Simulation summary

transition-state theory on optB88-vdW//r²SCAN+rVV10 (no better than guessing on published processes) predicts that the initial uptake of bis(ethylcyclopentadienyl)ruthenium after the inhibitor butylphosphonic acid (100 Pa; a full layer wherever it stays) on bare Ru(0001) versus methylated amorphous SiO2 (a model of SiOCH), with 2.8 Si-CH3 and 1.4 OH per nm² (precursor at 10 Pa) (remark: r2SCAN+rVV10 missed its lab check on sticking probabilities; first steps on ideal surfaces, not a film's selectivity; one patch of a glass that a learned potential made; the slab may have a lower form; this approach missed its lab check on selectivity; uptake on Ru(0001) may be too low) has a log10 of the uptake rate ratio of Ru(0001) to SiOCH at 150 °C of -68.1 and a log10 of the uptake rate ratio of Ru(0001) to SiOCH at 250 °C of -55.5.